Computed values

| compound | symmetry | functional | refractive index with the optical electric field at polar angle 44° from the z-axis and azimuthal angle 180° from the x-axis | refractive index nb (E ∥ b) | refractive index with the optical electric field at polar angle 46° from the z-axis and azimuthal angle 0° from the x-axis |
|---|---|---|---|---|---|
| MgBe2Se3 | Cc | r2SCAN | 2.268 | 2.270 | 2.276 |